RPBE//rev-vdW-DF2 gives Mo(CH$_2$CHCHCH$_2$)$_3$* → Mo(CH$_2$CHCHCH$_2$)$_2$(CH$_2$CHCCH$_2$)* + H* on Mo(110) precovered with 1.7 CH$_2$CHCHCH$_2$/nm² (1.75 nm² surface supercell) (remark: any barrier to entering the layer is left out) an E$_a$,app (from the gas-phase reactant) of 0.63 eV.
rev-vdW-DF2 predicts that the reaction Ru(cymene)(tmm)* → Ru(cyclo[C(CH(CH3)2)CHCHC(CH2)CHCH])(tmm)* + H* on Ru(0001) precovered with 7.5 O per nm² (1.59 nm² cell, cymene: p-cymene, tmm: trimethylenemethane) (remark: this method missed its lab check on clean surfaces' barriers; the barrier may be too high, as the path starts above the reactants' lowest state; any barrier to entering the layer is left out) has an E$_a$,app (from the gas-phase reactant) of -0.87 eV.